Calculated properties

Within r2SCAN+rVV10, without spin-orbit coupling, at 300 K, Mg2ZnS3 (No. 36) is found to have an electron density-of-states effective mass of 0.26 m₀ and a valence-band DOS effective mass of 1.82 m₀.
When ZnO (P63mc) is measured, the electron mass is 0.27 m_e (mean value). Within r²SCAN, wurtzite zinc(II) oxide is found to have an electron density-of-states effective mass of 0.20 m₀, a valence-band DOS effective mass of 2.95 m₀, a smallest vertical gap to the next band up among states near the conduction band edge of 4.49 eV, a smallest principal value of the conduction-band effective mass tensor of 0.20 m₀, a maximum directional electron effective mass of 0.21 m₀ and a magnitude of the exchange splitting of the conduction band edge of 0.00 eV.
chalcopyrite CuGaSe2 (I-42d) was studied in r2SCAN+rVV10, where its electron density-of-states effective mass equals 0.08 m₀, its valence-band DOS effective mass equals 0.72 m₀, its smallest vertical gap to the next band up among states near the conduction band edge equals 1.40 eV, its smallest principal value of the conduction-band effective mass tensor equals 0.09 m₀, its maximum directional electron effective mass equals 0.09 m₀ and its magnitude of the exchange splitting of the conduction band edge equals 0.00 eV.
alpha-gadolinium molybdate was studied in r2SCAN+U+rVV10, without spin-orbit coupling, at 300 K, where its electron density-of-states effective mass equals 3.03 m₀ and its valence-band DOS effective mass equals 10.21 m₀.
Within r²SCAN, andalusite (Al2SiO5) is found to have an electron density-of-states effective mass of 0.47 m₀, a valence-band DOS effective mass of 4.32 m₀, a smallest vertical gap to the next band up among states near the conduction band edge of 1.90 eV, a smallest principal value of the conduction-band effective mass tensor of 0.46 m₀, a maximum directional electron effective mass of 0.49 m₀ and a magnitude of the exchange splitting of the conduction band edge of 0.00 eV.
Within r²SCAN, ScSb15O24 (No. 6) is found to have an electron density-of-states effective mass of 3.76 m₀, a valence-band DOS effective mass of 7.07 m₀, a smallest vertical gap to the next band up among states near the conduction band edge of 0.28 eV, a smallest principal value of the conduction-band effective mass tensor of 0.66 m₀, a maximum directional electron effective mass of 28.79 m₀ and a magnitude of the exchange splitting of the conduction band edge of 0.00 eV.
GdBiSe3 (No. 160) was studied in r2SCAN+rVV10, where its electron density-of-states effective mass equals 0.34 m₀, its valence-band DOS effective mass equals 1.08 m₀, its smallest vertical gap to the next band up among states near the conduction band edge equals 0.83 eV, its smallest principal value of the conduction-band effective mass tensor equals 0.31 m₀, its maximum directional electron effective mass equals 1.16 m₀ and its magnitude of the exchange splitting of the conduction band edge equals 0.02 eV.
Within r2SCAN+rVV10, cubic spinel cadmium indate is found to have an electron density-of-states effective mass of 0.20 m₀, a valence-band DOS effective mass of 26.53 m₀, a smallest vertical gap to the next band up among states near the conduction band edge of 4.20 eV, a smallest principal value of the conduction-band effective mass tensor of 0.21 m₀, a maximum directional electron effective mass of 0.21 m₀ and a magnitude of the exchange splitting of the conduction band edge of 0.00 eV.
Tl3VSe4 (I-43m) was studied in r²SCAN, where its electron density-of-states effective mass equals 6.30 m₀, its valence-band DOS effective mass equals 6.85 m₀, its smallest vertical gap to the next band up among states near the conduction band edge equals 0.00 eV, its smallest principal value of the conduction-band effective mass tensor equals 2.14 m₀, its maximum directional electron effective mass equals 2.14 m₀ and its magnitude of the exchange splitting of the conduction band edge equals 0.00 eV.
Within r²SCAN, tetradymite (Bi2Te2S) (R-3m) is found to have an electron density-of-states effective mass of 0.12 m₀, a valence-band DOS effective mass of 0.15 m₀, an average hole effective mass (r2SCAN) of 0.17 m₀, a smallest vertical gap to the next band up among states near the conduction band edge of 0.63 eV, a smallest principal value of the conduction-band effective mass tensor of 0.11 m₀ and a maximum directional electron effective mass of 0.19 m₀.
Ga7AlO12 (P-1) was studied in r2SCAN+rVV10, where its electron density-of-states effective mass equals 0.28 m₀, its valence-band DOS effective mass equals 6.07 m₀, its smallest vertical gap to the next band up among states near the conduction band edge equals 2.89 eV, its smallest principal value of the conduction-band effective mass tensor equals 0.28 m₀, its maximum directional electron effective mass equals 0.30 m₀ and its magnitude of the exchange splitting of the conduction band edge equals 0.00 eV.
Within r2SCAN+rVV10, Mg4VO5 (No. 87) is found to have an electron density-of-states effective mass of 0.38 m₀, a valence-band DOS effective mass of 26.25 m₀, a smallest vertical gap to the next band up among states near the conduction band edge of 0.93 eV, a smallest principal value of the conduction-band effective mass tensor of 0.37 m₀, a maximum directional electron effective mass of 0.43 m₀ and a magnitude of the exchange splitting of the conduction band edge of 0.00 eV.
Within a calculation of effective masses (r2SCAN on HSE06's structure, without spin-orbit coupling), Zn2InPN4 (No. 31) is found to have an electron density-of-states effective mass of 0.27 m₀, a valence-band DOS effective mass of 1.87 m₀, an avg. m_h* of 1.19 m₀, a smallest vertical gap to the next band up among states near the conduction band edge of 1.78 eV, a smallest principal value of the conduction-band effective mass tensor of 0.25 m₀ and a maximum directional electron effective mass of 0.31 m₀.
Within r²SCAN, BaB2Se6 (No. 64) is found to have an electron density-of-states effective mass of 2.89 m₀, a valence-band DOS effective mass of 0.78 m₀, a smallest vertical gap to the next band up among states near the conduction band edge of 0.07 eV, a smallest principal value of the conduction-band effective mass tensor of 1.06 m₀, a maximum directional electron effective mass of 3.57 m₀ and a magnitude of the exchange splitting of the conduction band edge of 0.00 eV.
Within r2SCAN+rVV10, Zn3Ta2O8 (C2/c) is found to have an electron density-of-states effective mass of 0.84 m₀, a valence-band DOS effective mass of 10.46 m₀, a smallest vertical gap to the next band up among states near the conduction band edge of 0.06 eV, a smallest principal value of the conduction-band effective mass tensor of 0.53 m₀, a maximum directional electron effective mass of 1.64 m₀ and a magnitude of the exchange splitting of the conduction band edge of 0.00 eV.
In experiments on ZnS (F-43m), the electron mass is 0.34 m_e (cubic). Within r2SCAN+rVV10, zinc blende ZnS (No. 216) is found to have an electron density-of-states effective mass of 0.20 m₀, a valence-band DOS effective mass of 2.19 m₀, a smallest vertical gap to the next band up among states near the conduction band edge of 3.97 eV, a smallest principal value of the conduction-band effective mass tensor of 0.20 m₀, a maximum directional electron effective mass of 0.20 m₀ and a magnitude of the exchange splitting of the conduction band edge of 0.00 eV.
Within r²SCAN, Ge3TeSe2 (No. 156) is found to have an electron density-of-states effective mass of 0.78 m₀, a valence-band DOS effective mass of 0.72 m₀, an average hole effective mass (r2SCAN) of 0.22 m₀, a smallest vertical gap to the next band up among states near the conduction band edge of 0.32 eV, a smallest principal value of the conduction-band effective mass tensor of 0.12 m₀ and a maximum directional electron effective mass of 0.31 m₀.
CdAlSbTe (No. 160) was studied in r2SCAN+rVV10, where its electron density-of-states effective mass equals 0.11 m₀, its valence-band DOS effective mass equals 1.04 m₀, its smallest vertical gap to the next band up among states near the conduction band edge equals 0.39 eV, its smallest principal value of the conduction-band effective mass tensor equals 0.11 m₀, its maximum directional electron effective mass equals 0.12 m₀ and its magnitude of the exchange splitting of the conduction band edge equals 0.00 eV.
β-sodium metaaluminate was studied in r2SCAN+rVV10, where its electron density-of-states effective mass equals 0.43 m₀, its valence-band DOS effective mass equals 9.17 m₀, its smallest vertical gap to the next band up among states near the conduction band edge equals 3.18 eV, its smallest principal value of the conduction-band effective mass tensor equals 0.43 m₀, its maximum directional electron effective mass equals 0.44 m₀ and its magnitude of the exchange splitting of the conduction band edge equals 0.00 eV.
Within r2SCAN+rVV10, Ca4ZnO5 (No. 79) is found to have an electron density-of-states effective mass of 0.44 m₀, a valence-band DOS effective mass of 14.33 m₀, a smallest vertical gap to the next band up among states near the conduction band edge of 1.94 eV, a smallest principal value of the conduction-band effective mass tensor of 0.44 m₀, a maximum directional electron effective mass of 0.46 m₀ and a magnitude of the exchange splitting of the conduction band edge of 0.00 eV.
AlAsO4 (P3121) was studied in r2SCAN, without spin-orbit coupling, at 300 K, where its electron density-of-states effective mass equals 0.50 m₀ and its valence-band DOS effective mass equals 15.46 m₀.
Within r²SCAN, ilmenite NaBiO3 (R-3) is found to have an electron density-of-states effective mass of 0.40 m₀, a valence-band DOS effective mass of 25.22 m₀, a smallest vertical gap to the next band up among states near the conduction band edge of 2.36 eV, a smallest principal value of the conduction-band effective mass tensor of 0.37 m₀, a maximum directional electron effective mass of 0.52 m₀ and a magnitude of the exchange splitting of the conduction band edge of 0.00 eV.
Experimentally, GaP (F-43m) has an electron mass of 0.25 m_e (n-type, cyclotron mass, B along [100], pulsed-field cyclotron resonance). Within r2SCAN+rVV10, wurtzite GaP (P63mc) is found to have an electron density-of-states effective mass of 2.86 m₀, a valence-band DOS effective mass of 0.97 m₀, a smallest vertical gap to the next band up among states near the conduction band edge of 0.19 eV, a smallest principal value of the conduction-band effective mass tensor of 0.29 m₀, a maximum directional electron effective mass of 0.39 m₀ and a magnitude of the exchange splitting of the conduction band edge of 0.00 eV.
Within r2SCAN+rVV10, silver fluorosilicate (No. 12) is found to have an electron density-of-states effective mass of 0.54 m₀, a valence-band DOS effective mass of 10.88 m₀, a smallest vertical gap to the next band up among states near the conduction band edge of 3.76 eV, a smallest principal value of the conduction-band effective mass tensor of 0.49 m₀, a maximum directional electron effective mass of 0.60 m₀ and a magnitude of the exchange splitting of the conduction band edge of 0.00 eV.